Simulation summary

GaP, V_P center, total magnetization (μB): 1 for q = +2, 0 for q = +1
functional: DFT (r2SCAN)
remark: one charge is never the lowest (negative U); one charge would lose its carrier to a band; such values missed their lab check
accepting-mode phonon energy ħΩ for charge state +2, along the +2/+1 configuration coordinate: 10 meV
reorganization energy in charge state +1, from the optimized geometry of charge state +2: 0.52 eV
Huang–Rhys factor in charge state +1, starting from the geometry of charge state +2: 45
accepting-mode phonon energy ħΩ for charge state +1, along the +2/+1 configuration coordinate: 11 meV
free-to-bound emission linewidth at 0 K (electron capture in charge state +2): 0.16 eV

baddeleyite (ZrO2), La_Zr center, total magnetization (μB): 2 for q = +1, 1 for q = 0
functional: HISS
remark: the same atoms are lower as another defect; such values missed their lab check
accepting-mode phonon energy ħΩ for charge state +1, along the +1/0 configuration coordinate: 38 meV
reorganization energy in charge state 0, from the optimized geometry of charge state +1: 1.43 eV
Huang–Rhys factor in charge state 0, starting from the geometry of charge state +1: 33
accepting-mode phonon energy ħΩ for charge state 0, along the +1/0 configuration coordinate: 39 meV
free-to-bound emission linewidth at 0 K (electron capture in charge state +1): 0.62 eV

diamond cubic Si (space group Fd-3m), Ge on Si's site next to In on Si's site, net spin 1 μB at charge 0 and 0 μB at charge -1
functional: hybrid DFT (HSE06)
remark: such values missed their lab check
accepting-mode phonon energy ħΩ for charge state 0, along the 0/-1 configuration coordinate: 22 meV
reorganization energy in charge state -1, from the optimized geometry of charge state 0: 0.14 eV
Huang–Rhys factor in charge state -1, starting from the geometry of charge state 0: 5.1
accepting-mode phonon energy ħΩ for charge state -1, along the 0/-1 configuration coordinate: 28 meV
free-to-bound emission linewidth at 0 K (electron capture in charge state 0): 0.15 eV

anatase TiO2, Ni_Ti center, total magnetization (μB): 1 for q = -1, 2 for q = -2
functional: DD-r²SCAN
remark: such values missed their lab check
accepting-mode phonon energy ħΩ for charge state -1, along the -1/-2 configuration coordinate: 54 meV
reorganization energy in charge state -2, from the optimized geometry of charge state -1: 1.21 eV
Huang–Rhys factor in charge state -2, starting from the geometry of charge state -1: 25
accepting-mode phonon energy ħΩ for charge state -2, along the -1/-2 configuration coordinate: 43 meV
free-to-bound emission linewidth at 0 K (electron capture in charge state -1): 0.62 eV

diamond-cubic Ge (space group Fd-3m), vacancy of Ge next to interstitial Li, net spin 1 μB at charge -2 and 0 μB at charge -3
functional: HISS
remark: such values missed their lab check
accepting-mode phonon energy ħΩ for charge state -2, along the -2/-3 configuration coordinate: 13 meV
reorganization energy in charge state -3, from the optimized geometry of charge state -2: 0.29 eV
Huang–Rhys factor in charge state -3, starting from the geometry of charge state -2: 19
accepting-mode phonon energy ħΩ for charge state -3, along the -2/-3 configuration coordinate: 15 meV

ordered Hf0.5Zr0.5O2 (space group Pc), Al_Zr center, total magnetization (μB): 2 for q = +1, 1 for q = 0
functional: hybrid DFT (HSE06)
remark: the same atoms are lower as another defect; such values missed their lab check
accepting-mode phonon energy ħΩ for charge state +1, along the +1/0 configuration coordinate: 27 meV
reorganization energy in charge state 0, from the optimized geometry of charge state +1: 1.31 eV
Huang–Rhys factor in charge state 0, starting from the geometry of charge state +1: 37
accepting-mode phonon energy ħΩ for charge state 0, along the +1/0 configuration coordinate: 31 meV
free-to-bound emission linewidth at 0 K (electron capture in charge state +1): 0.54 eV

tetragonal SrTiO3, Cd_Ti center, total magnetization (μB): 0 for q = 0, 1 for q = -1
functional: DD-r²SCAN
remark: one charge is never the lowest (negative U); depends on the cell's size; may include a distortion of the host itself; such values missed their lab check
accepting-mode phonon energy ħΩ for charge state 0, along the 0/-1 configuration coordinate: 40 meV
accepting-mode phonon energy ħΩ for charge state -1, along the 0/-1 configuration coordinate: 22 meV

CdTe, Ru_Cd center, N↑ − N↓ equivalent to 3 μB at q = +1 and 4 μB at q = 0, higher-lying local minimum at q = +1
functional: DD-r²SCAN
remark: a lower electronic state was found; such values missed their lab check
accepting-mode phonon energy ħΩ for charge state +1, along the +1/0 configuration coordinate: 7 meV
reorganization energy in charge state 0, from the optimized geometry of charge state +1: 0.28 eV
Huang–Rhys factor in charge state 0, starting from the geometry of charge state +1: 31
accepting-mode phonon energy ħΩ for charge state 0, along the +1/0 configuration coordinate: 8 meV
free-to-bound emission linewidth at 0 K (electron capture in charge state +1): 0.13 eV

MgO, C_O center, total magnetization (μB): 2 for q = +2, 3 for q = +1
functional: HISS
remark: one charge is never the lowest (negative U); a lower electronic state was found; one vibration describes it poorly; such values missed their lab check
accepting-mode phonon energy ħΩ for charge state +2, along the +2/+1 configuration coordinate: 126 meV
Huang–Rhys factor in charge state +1, starting from the geometry of charge state +2: 100
accepting-mode phonon energy ħΩ for charge state +1, along the +2/+1 configuration coordinate: 49 meV

bixbyite In2O3 (space group Ia-3), O_i–H_i, N↑ − N↓ equivalent to 1 μB at q = +2 and 0 μB at q = +1, higher-lying local minimum at q = +2
functional: hybrid DFT (HSE06)
remark: the pair isn't bound at some charges; such values missed their lab check
accepting-mode phonon energy ħΩ for charge state +2, along the +2/+1 configuration coordinate: 31 meV
reorganization energy in charge state +1, from the optimized geometry of charge state +2: 1.61 eV
Huang–Rhys factor in charge state +1, starting from the geometry of charge state +2: 37
accepting-mode phonon energy ħΩ for charge state +1, along the +2/+1 configuration coordinate: 41 meV
free-to-bound emission linewidth at 0 K (electron capture in charge state +2): 0.54 eV

zircon-type HfSiO4, N_O center, total magnetization (μB): 1 for q = +4, 2 for q = +3
functional: DFT (r2SCAN)
remark: it has rearranged away from the named sites; the same atoms are lower as another defect; one charge is never the lowest (negative U); the spin is unsure; one vibration describes it poorly; such values missed their lab check
accepting-mode phonon energy ħΩ for charge state +4, along the +4/+3 configuration coordinate: 61 meV
Huang–Rhys factor in charge state +3, starting from the geometry of charge state +4: 6.3
accepting-mode phonon energy ħΩ for charge state +3, along the +4/+3 configuration coordinate: 53 meV
free-to-bound emission linewidth at 0 K (electron capture in charge state +4): 0.42 eV

monoclinic HfO2 (space group P2_1/c), Lu_Hf–In_Hf, total magnetization (μB): 0 for q = 0, 1 for q = -1
functional: HISS
remark: one charge is never the lowest (negative U); one vibration describes it poorly; such values missed their lab check
accepting-mode phonon energy ħΩ for charge state 0, along the 0/-1 configuration coordinate: 84 meV
Huang–Rhys factor in charge state -1, starting from the geometry of charge state 0: 150
accepting-mode phonon energy ħΩ for charge state -1, along the 0/-1 configuration coordinate: 30 meV